{"formula": "monoclinic C31H19N3", "sg": "No. 9", "case": "(001) biaxial strain, ε_∥ = -1.5%, ε_⊥ = 0", "xc": "HSE06+D3(BJ)", "calculated smallest direct gap [eV]": 3.123}
{"formula": "rhombohedral Fe1 La1 O6 Ru2", "sg": "No. 146", "case": "(0001) biaxial strain, ε = +2.4%", "xc": "r²SCAN", "lattice constant a [Å]": 5.543, "lattice constant c [Å]": 13.28, "density [g/cm³]": 6.952, "mean distance to the nearest neighbour [Å]": 2.068, "shortest distance from Fe to its first shell of neighbours [Å]": 2.086, "longest distance from Fe to its first shell of neighbours [Å]": 2.162}
{"formula": "monoclinic Ga3 N4 Sb1", "sg": "No. 8", "xc": "PBEsol", "mean electron mass [electron masses]": 0.61}
{"formula": "Sc5In4Sn", "sg": "P4/mmm", "xc": "PET-OMAD-S (machine-learned potential)", "energy of formation [eV per atom]": -0.53}